{"compound": "TaNbAgNi", "space_group": "#99", "method": "OFR2", "electronic density of states near the Fermi level (within about 0.2 eV) [states/eV per atom]": 0.804, "mean carrier speed at the Fermi energy [10⁵ m/s]": 2.677}
{"compound": "SrZn2Ge2", "space_group": "P-3m1", "method": "hybrid DFT (HSE06)", "electronic density of states near the Fermi level (within about 0.2 eV) [states/eV per atom]": 0.352}